Simulation summary

r2SCAN run on N on O's site in amorphous InGaZnO4 of low density (5.24 g/cm³), at an O site originally bonded to Zn at 1.99 Å, Zn at 2.00 Å, In at 2.05 Å, In at 2.16 Å (remark: a learned potential made the glass; not checked against measurements, and a related check on crystals missed; the RPA puts such levels lower in energy; one site in one model) finished: transition level below conduction band (+1/-1) = 0.73 eV